First-principles data

| Formula | Case | Functional | Remark | Result |
|---|---|---|---|---|
| H-covered Ge(110) | reaction GeH3SiH3(g) + H* → SiH3* + GeH4(g) (exchange with a surface group; the two bonds swap partners) at a surface Ge atom, 1.36 nm² cell | HSE06-D3(BJ)//r²SCAN+rVV10 | not checked against measurements | surface reaction barrier from the adsorbed reactant, E_act 2.19 eV; apparent activation energy (TS relative to the separated reactants) 1.82 eV; activation energy of the reverse reaction starting from the adsorbed products 2.37 eV; overall reaction barrier, maximum energy rise from any state to a subsequent state, including product desorption 2.19 eV |
| α-quartz SiO2(0001) with 9.7 geminal silanols per nm² | reaction O-H* + WF6 → O-WF5* + HF (first ligand exchange), cell area 1.44 nm² | HSE06-D3(BJ)//r²SCAN+rVV10 | r2SCAN+rVV10 missed its lab check on barriers; a lower path may exist | E(TS) − E(adsorbed reactants) 0.90 eV; ΔE‡ relative to separated reactants 0.57 eV; ΔE‡_rev (from an intermediate) 0.35 eV; effective barrier with desorption included (largest climb from any state to a later one along the reaction path) 0.90 eV |
| Si(111)(2×2) surface reconstructed with adatoms and rest atoms, no adsorbates | etch step CH3F(g) → CH3 (on 1 Si) + F (on 1 Si) (CH3F breaking its C-F bond), 1.54 nm² supercell | HSE06-D3(BJ)//r²SCAN+rVV10 | not checked against measurements | forward activation barrier starting from the adsorbed reactant 0.67 eV; energy of the transition state relative to the isolated reactants 0.41 eV; Ea,rev 4.32 eV; highest overall barrier between any state and a later state on the energy profile 0.67 eV |
| β-Si3N4(0001) surface with 6.0 NH2 and 6.0 NH groups per nm² | etch step (*N)2(*NH)SiF + HF(g) → (*N)2SiF2···*NH2 (HF adding across the Si-N back bond (to *NH)), 1.50 nm² supercell | HSE06-D3(BJ)//r²SCAN+rVV10 | r2SCAN+rVV10 missed its lab check on barriers | forward activation barrier starting from the adsorbed reactant 1.46 eV; energy of the transition state relative to the isolated reactants 0.75 eV; Ea,rev 0.48 eV |